Simulation summary

Compound; Space group; Functional; Result
Co5P3Yb; Pnma; r2SCAN; formation enthalpy -0.73 eV atom⁻¹
F5Ni3O; Pmn2_1; r2SCAN+U; bulk modulus B0 121 GPa